Computed values

According to r2SCAN+rVV10 with HSE06 band edges, the cubic ZnS(110)/PbTi3O7(100) interface has a valence offset (film less substrate) of 0.121 eV and a conduction offset (film less substrate) of 0.239 eV.
At the r2SCAN+rVV10 with HSE06 band edges level, the InSe(0001) [P6_3/mmc]/CrGeTe3(0001) interface shows a valence offset (film less substrate) of -0.454 eV.
At the r2SCAN+rVV10 with HSE06 band edges level, the trigonal Si3N4(10-10)/CuGaS2(101) interface shows a valence offset (film less substrate) of -1.03 eV and a conduction offset (film less substrate) of 2.93 eV.
At the r2SCAN+rVV10 with HSE06 band edges level, Fm-3m RbF(100) on Cmme Pb2OClF(010) shows a valence offset (film less substrate) of -0.797 eV and a conduction offset (film less substrate) of 3.61 eV.
At the r2SCAN+rVV10 with HSE06 band edges level, the LaYO3(100)/ZnGa2O4(110) interface shows a valence offset (film less substrate) of -0.0534 eV and a conduction offset (film less substrate) of 1.88 eV.
At the r2SCAN+rVV10 with HSE06 band edges level, the CsF(110)/ZnSnAs2(110) interface, fit 2 shows a valence offset (film less substrate) of -4.28 eV and a conduction offset (film less substrate) of 2.42 eV.
According to r2SCAN+rVV10 with HSE06 band edges, R-3m LaCuO2(01-12) on I4mm BaSrTi2O6(110) [perovskite (100)] has a valence offset (film less substrate) of 0.789 eV and a conduction offset (film less substrate) of 1.30 eV.
According to r2SCAN+rVV10 with HSE06 band edges, P4/mbm RbAlF4(001) on Pnna GeAsSe(001) has a valence offset (film less substrate) of -1.45 eV and a conduction offset (film less substrate) of 5.94 eV.
At the r2SCAN+rVV10 with HSE06 band edges level, the LiCl(100)/BaWO4(101) interface, fit 2 shows a valence offset (film less substrate) of 0.348 eV and a conduction offset (film less substrate) of 2.02 eV.
At the r2SCAN+rVV10 with HSE06 band edges level, the MgTe(10-10)/BaMg2Bi2(10-11) interface shows a valence offset (film less substrate) of -1.78 eV and a conduction offset (film less substrate) of 0.764 eV.
According to r2SCAN+rVV10 with HSE06 band edges, the CdBr2(0001) [4H polytype]/trigonal Pr2O3(0001) interface (remark: 4f levels left out) has a valence offset (film less substrate) of -1.48 eV and a conduction offset (film less substrate) of -2.79 eV.
According to r2SCAN+rVV10 with HSE06 band edges, the hexagonal BN(0001)/Ge(111) interface has a valence offset (film less substrate) of -2.71 eV and a conduction offset (film less substrate) of 2.13 eV.
At the r2SCAN+rVV10 with HSE06 band edges level, Fm-3m LiI(110) on P4mm BaTiO3(100) shows a valence offset (film less substrate) of 2.64 eV and a conduction offset (film less substrate) of 4.32 eV.
At the r2SCAN+rVV10 with HSE06 band edges level, the InGaSb2(100) [zincblende (110)]/CaF2(110) interface shows a valence offset (film less substrate) of 6.08 eV.
According to r2SCAN+rVV10 with HSE06 band edges, the AlPO4(10-10)/MnTiO3(01-12) interface, fit 2 has a valence offset (film less substrate) of -4.12 eV and a conduction offset (film less substrate) of 0.367 eV.
At the r2SCAN+rVV10 with HSE06 band edges level, the cubic La2O3(110)/CuBSe2(101) interface shows a valence offset (film less substrate) of -2.19 eV and a conduction offset (film less substrate) of 0.378 eV.
According to r2SCAN+rVV10 with HSE06 band edges, R3m MoS2(0001) on Fm-3m CsF(100) has a valence offset (film less substrate) of 1.35 eV and a conduction offset (film less substrate) of -4.59 eV.
At the r2SCAN+rVV10 with HSE06 band edges level, the CaF2(110)/AlN(11-20) interface shows a valence offset (film less substrate) of -4.18 eV and a conduction offset (film less substrate) of -0.335 eV.
According to r2SCAN+rVV10 with HSE06 band edges, the KF(100)/CuAlS2(101) interface has a valence offset (film less substrate) of -2.35 eV and a conduction offset (film less substrate) of 2.91 eV.
According to r2SCAN+rVV10 with HSE06 band edges, the CaF2(111)/KBr(100) interface has a valence offset (film less substrate) of -2.75 eV and a conduction offset (film less substrate) of 1.22 eV.
According to r2SCAN+rVV10 with HSE06 band edges, the Si(110)/KPrO2(10-14) interface (remark: 4f levels left out) has a valence offset (film less substrate) of 1.77 eV and a conduction offset (film less substrate) of -2.14 eV.
According to r2SCAN+rVV10 with HSE06 band edges, the BaSe(100)/InSb(100) interface has a valence offset (film less substrate) of -1.71 eV and a conduction offset (film less substrate) of 0.873 eV.
According to r2SCAN+rVV10 with HSE06 band edges, the NaF(100)/Ag2SiO3(001) interface has a valence offset (film less substrate) of -3.14 eV and a conduction offset (film less substrate) of 3.68 eV.
At the r2SCAN+rVV10 with HSE06 band edges level, the MgBr2(0001)/NaErS2(0001) interface (remark: 4f levels left out) shows a valence offset (film less substrate) of -4.06 eV and a conduction offset (film less substrate) of -1.74 eV.